Calculated properties

According to HSE06 (partly with r2SCAN force constants) + T-matrix and Boltzmann transport, tin at the aluminum position in 2H-aluminium nitride (q = +1, n_def = 1 × 10²⁰ cm⁻³, no scattering by free carriers) (remark: the same calculation in r2SCAN missed its lab check on dopants that give free carriers) has a mean phonon-defect scattering rate from the mass change alone (2 THz) of 1.9 ns⁻¹, a mean phonon-defect scattering rate from the mass change alone (3 THz) of 17 ns⁻¹, a mean phonon-defect scattering rate from the mass change alone (4 THz) of 160 ns⁻¹, a mean phonon-defect scattering rate from the mass change alone (6 THz) of 140 ns⁻¹, a mean phonon-defect scattering rate from the mass change alone (8 THz) of 59 ns⁻¹ and a mean phonon-defect scattering rate from the mass change alone (12 THz) of 69 ns⁻¹.
According to HSE06 (partly with r2SCAN force constants) + T-matrix and Boltzmann transport, platinum at the carbon position in 4H-carborundum (4H phase, carbon k position, q = +2, 1×10²⁶ defects/m³, no scattering by free electrons or holes) (remark: the same calculation in r2SCAN missed its lab check on dopants that give free carriers; from a small supercell, whose images affect the defect strongly) has a mean phonon-defect scattering rate from the mass change alone (2 THz) of 5.1 ns⁻¹, a mean phonon-defect scattering rate from the mass change alone (3 THz) of 68 ns⁻¹, a mean phonon-defect scattering rate from the mass change alone (4 THz) of 830 ns⁻¹, a mean phonon-defect scattering rate from the mass change alone (6 THz) of 140 ns⁻¹, a mean phonon-defect scattering rate from the mass change alone (8 THz) of 63 ns⁻¹ and a mean phonon-defect scattering rate from the mass change alone (12 THz) of 80 ns⁻¹.
At the HSE06 (partly with r2SCAN force constants) + T-matrix and Boltzmann transport level, an oxygen substitutional in elemental silicon-I (1×10²⁰ defects per cm³, -1 charge state, spin 1/2, O relaxed to an interstitial-like position next to its vacated site, excluding scattering by free carriers) (remark: the same calculation in r2SCAN missed its lab check on dopants that give free carriers; leaves out scattering by the defect's spin or reorientation; from a small supercell, whose images affect the defect strongly) shows a mean phonon-defect scattering rate from the mass change alone (1 THz) of 0.0047 ns⁻¹, a mean phonon-defect scattering rate from the mass change alone (1.5 THz) of 0.025 ns⁻¹, a mean phonon-defect scattering rate from the mass change alone (2 THz) of 0.083 ns⁻¹, a mean phonon-defect scattering rate from the mass change alone (3 THz) of 0.57 ns⁻¹, a mean phonon-defect scattering rate from the mass change alone (4 THz) of 3.6 ns⁻¹ and a mean phonon-defect scattering rate from the mass change alone (6 THz) of 12 ns⁻¹.
At the HSE06 (partly with r2SCAN force constants) + T-matrix and Boltzmann transport level, lanthanum at the germanium position in zinc blende GeSi (F-43m) (1×10²⁰ cm⁻³ of off-center lanthanum in the -1 charge state, interstitial-like with an adjacent vacancy, ordered host model, no scattering by free electrons or holes) (remark: the same calculation in r2SCAN missed its lab check on dopants that give free carriers; from a small supercell, whose images affect the defect strongly; the real, disordered material conducts heat much less well; rough, as an atom is too loosely held to be harmonic) shows a mean phonon-defect scattering rate from the mass change alone (0.5 THz) of 0.0081 ns⁻¹, a mean phonon-defect scattering rate from the mass change alone (1 THz) of 0.16 ns⁻¹, a mean phonon-defect scattering rate from the mass change alone (1.5 THz) of 1.2 ns⁻¹, a mean phonon-defect scattering rate from the mass change alone (2 THz) of 8.3 ns⁻¹, a mean phonon-defect scattering rate from the mass change alone (3 THz) of 48 ns⁻¹ and a mean phonon-defect scattering rate from the mass change alone (4 THz) of 25 ns⁻¹.
At the HSE06 (partly with r2SCAN force constants) + T-matrix and Boltzmann transport level, a palladium substitutional in cubic diamond (carbon) (q = +2, n_def = 1 × 10²⁰ cm⁻³, no scattering by free carriers) (remark: the same calculation in r2SCAN missed its lab check on dopants that give free carriers; from a small supercell, whose images affect the defect strongly) shows a mean phonon-defect scattering rate from the mass change alone (4 THz) of 4.1 ns⁻¹, a mean phonon-defect scattering rate from the mass change alone (6 THz) of 56 ns⁻¹, a mean phonon-defect scattering rate from the mass change alone (8 THz) of 810 ns⁻¹, a mean phonon-defect scattering rate from the mass change alone (12 THz) of 130 ns⁻¹, a mean phonon-defect scattering rate from the mass change alone (16 THz) of 64 ns⁻¹ and a mean phonon-defect scattering rate from the mass change alone (24 THz) of 75 ns⁻¹.
According to PBEsol (partly with r2SCAN force constants) + T-matrix and Boltzmann transport, tin at the gallium position in α-gallium mononitride (q = +1, n_def = 1 × 10²⁰ cm⁻³, no scattering by free carriers) (remark: the same calculation in r2SCAN missed its lab check on dopants that give free carriers) has a mean phonon-defect scattering rate from the mass change alone (1 THz) of 0.026 ns⁻¹, a mean phonon-defect scattering rate from the mass change alone (1.5 THz) of 0.15 ns⁻¹, a mean phonon-defect scattering rate from the mass change alone (2 THz) of 0.55 ns⁻¹, a mean phonon-defect scattering rate from the mass change alone (3 THz) of 5.6 ns⁻¹, a mean phonon-defect scattering rate from the mass change alone (4 THz) of 41 ns⁻¹ and a mean phonon-defect scattering rate from the mass change alone (6 THz) of 19 ns⁻¹.
According to PBEsol (partly with r2SCAN force constants) + T-matrix and Boltzmann transport, platinum at the gallium position in monoclinic gallium sesquioxide (Ga_oct site, charge state +1, n_def = 1 × 10²⁰ cm⁻³, scattering by free carriers not included) (remark: the same calculation in r2SCAN missed its lab check on dopants that give free carriers; the longest shear waves are probably too slow) has a mean phonon-defect scattering rate from the mass change alone (1 THz) of 0.37 ns⁻¹.
According to r2SCAN + T-matrix and Boltzmann transport, C on O's site in α-Al2O3 (R-3c) (charge -2, no free-carrier scattering, 1e20 defects/cm³) (remark: this method missed its lab check on dopants that give free carriers; the change in the bonds probably reaches beyond the atoms calculated) has a mean phonon-defect scattering rate from the mass change alone (2 THz) of 0.0015 ns⁻¹, a mean phonon-defect scattering rate from the mass change alone (3 THz) of 0.0073 ns⁻¹, a mean phonon-defect scattering rate from the mass change alone (4 THz) of 0.023 ns⁻¹, a mean phonon-defect scattering rate from the mass change alone (6 THz) of 0.11 ns⁻¹, a mean phonon-defect scattering rate from the mass change alone (8 THz) of 0.27 ns⁻¹ and a mean phonon-defect scattering rate from the mass change alone (12 THz) of 5.4 ns⁻¹.
According to HSE06 (partly with r2SCAN force constants) + T-matrix and Boltzmann transport, lanthanum at the silicon position in beta-trisilicon tetranitride (q = -1, La relaxed into a vacancy–La_i-like complex, phonon–electron scattering omitted, n_def = 1 × 10^20 cm^-3) (remark: the same calculation in r2SCAN missed its lab check on dopants that give free carriers; this method makes the pure crystal's conductivity far too high) has a mean phonon-defect scattering rate from the mass change alone (2 THz) of 2.8 ns⁻¹, a mean phonon-defect scattering rate from the mass change alone (3 THz) of 31 ns⁻¹, a mean phonon-defect scattering rate from the mass change alone (4 THz) of 130 ns⁻¹, a mean phonon-defect scattering rate from the mass change alone (6 THz) of 180 ns⁻¹, a mean phonon-defect scattering rate from the mass change alone (8 THz) of 88 ns⁻¹ and a mean phonon-defect scattering rate from the mass change alone (12 THz) of 68 ns⁻¹.
According to r2SCAN + T-matrix and Boltzmann transport, nitrogen at the oxygen position in IGZO (R3m) (1 × 10²⁰ cm⁻³ defects of charge -1 on oxygen sites surrounded by 3 Ga and 1 Zn, ordered structural model, phonon scattering by carriers ignored) (remark: this method missed its lab check on dopants that give free carriers; the real, disordered material conducts heat much less well) has a mean phonon-defect scattering rate from the mass change alone (0.5 THz) of 4.6e-06 ns⁻¹, a mean phonon-defect scattering rate from the mass change alone (1 THz) of 7e-05 ns⁻¹, a mean phonon-defect scattering rate from the mass change alone (1.5 THz) of 0.00035 ns⁻¹, a mean phonon-defect scattering rate from the mass change alone (2 THz) of 0.00095 ns⁻¹, a mean phonon-defect scattering rate from the mass change alone (3 THz) of 0.0047 ns⁻¹ and a mean phonon-defect scattering rate from the mass change alone (4 THz) of 0.011 ns⁻¹.
According to r2SCAN + T-matrix and Boltzmann transport, O on P's site in zinc-blende InP (F-43m) (neutral, 1 unpaired electron, 1e20 defects/cm³) (remark: this method missed its lab check; leaves out scattering by the defect's spin or reorientation) has a mean phonon-defect scattering rate from the mass change alone (0.5 THz) of 0.00085 ns⁻¹, a mean phonon-defect scattering rate from the mass change alone (1 THz) of 0.017 ns⁻¹, a mean phonon-defect scattering rate from the mass change alone (1.5 THz) of 0.14 ns⁻¹, a mean phonon-defect scattering rate from the mass change alone (2 THz) of 0.73 ns⁻¹ and a mean phonon-defect scattering rate from the mass change alone (3 THz) of 0.56 ns⁻¹.
According to HSE06 (partly with r2SCAN force constants) + T-matrix and Boltzmann transport, bismuth at the zinc position in wurtzite zinc monoxide (q = +1, n_def = 1 × 10²⁰ cm⁻³, no scattering by free carriers) (remark: the same calculation in r2SCAN missed its lab check on dopants that give free carriers; the longest shear waves are probably too slow) has a mean phonon-defect scattering rate from the mass change alone (0.5 THz) of 0.057 ns⁻¹ and a mean phonon-defect scattering rate from the mass change alone (1 THz) of 1.1 ns⁻¹.
According to PBEsol (partly with r2SCAN force constants) + T-matrix and Boltzmann transport, magnesium at the aluminum position in cubic aluminum monophosphide (q = -1, n_def = 1 × 10²⁰ cm⁻³, no scattering by free carriers) (remark: the same calculation in r2SCAN missed its lab check on dopants that give free carriers) has a mean phonon-defect scattering rate from the mass change alone (1 THz) of 0.00042 ns⁻¹, a mean phonon-defect scattering rate from the mass change alone (1.5 THz) of 0.0024 ns⁻¹, a mean phonon-defect scattering rate from the mass change alone (2 THz) of 0.0091 ns⁻¹, a mean phonon-defect scattering rate from the mass change alone (3 THz) of 0.10 ns⁻¹, a mean phonon-defect scattering rate from the mass change alone (4 THz) of 0.53 ns⁻¹ and a mean phonon-defect scattering rate from the mass change alone (6 THz) of 0.75 ns⁻¹.
According to PBEsol (partly with r2SCAN force constants) + T-matrix and Boltzmann transport, Ge on In's site in bixbyite In2O3 (Ia-3) (S6-symmetric In site, charge +1, no free-carrier scattering, 1e20 defects/cm³) (remark: the same calculation in r2SCAN missed its lab check on dopants that give free carriers) has a mean phonon-defect scattering rate from the mass change alone (0.5 THz) of 0.0023 ns⁻¹, a mean phonon-defect scattering rate from the mass change alone (1 THz) of 0.036 ns⁻¹, a mean phonon-defect scattering rate from the mass change alone (1.5 THz) of 0.19 ns⁻¹, a mean phonon-defect scattering rate from the mass change alone (2 THz) of 0.67 ns⁻¹, a mean phonon-defect scattering rate from the mass change alone (3 THz) of 7.5 ns⁻¹ and a mean phonon-defect scattering rate from the mass change alone (4 THz) of 14 ns⁻¹.
At the r2SCAN + T-matrix and Boltzmann transport level, O on As's site in zinc-blende GaAs (F-43m) (neutral, 1 unpaired electron, O relaxed off the site, 1e20 defects/cm³) (remark: this method missed its lab check; leaves out scattering by the defect's spin or reorientation) shows a mean phonon-defect scattering rate from the mass change alone (0.5 THz) of 0.0076 ns⁻¹, a mean phonon-defect scattering rate from the mass change alone (1 THz) of 0.13 ns⁻¹, a mean phonon-defect scattering rate from the mass change alone (1.5 THz) of 0.75 ns⁻¹, a mean phonon-defect scattering rate from the mass change alone (2 THz) of 4.0 ns⁻¹, a mean phonon-defect scattering rate from the mass change alone (3 THz) of 19 ns⁻¹ and a mean phonon-defect scattering rate from the mass change alone (4 THz) of 6.4 ns⁻¹.
According to PBEsol (partly with r2SCAN force constants) + T-matrix and Boltzmann transport, Sb on B's site in BN (F-43m) (neutral, 1e20 defects/cm³) (remark: the same calculation in r2SCAN missed its lab check; from a small supercell, whose images affect the defect strongly) has a mean phonon-defect scattering rate from the mass change alone (3 THz) of 3.0 ns⁻¹, a mean phonon-defect scattering rate from the mass change alone (4 THz) of 16 ns⁻¹, a mean phonon-defect scattering rate from the mass change alone (6 THz) of 700 ns⁻¹, a mean phonon-defect scattering rate from the mass change alone (8 THz) of 230 ns⁻¹, a mean phonon-defect scattering rate from the mass change alone (12 THz) of 64 ns⁻¹ and a mean phonon-defect scattering rate from the mass change alone (16 THz) of 60 ns⁻¹.
According to PBEsol (partly with r2SCAN force constants) + T-matrix and Boltzmann transport, Sb on Ga's site in zinc-blende GaP (F-43m) (charge +2, no free-carrier scattering, 1e20 defects/cm³) (remark: the same calculation in r2SCAN missed its lab check on dopants that give free carriers) has a mean phonon-defect scattering rate from the mass change alone (0.5 THz) of 0.0064 ns⁻¹, a mean phonon-defect scattering rate from the mass change alone (1 THz) of 0.13 ns⁻¹, a mean phonon-defect scattering rate from the mass change alone (1.5 THz) of 1.2 ns⁻¹, a mean phonon-defect scattering rate from the mass change alone (2 THz) of 12 ns⁻¹ and a mean phonon-defect scattering rate from the mass change alone (3 THz) of 22 ns⁻¹.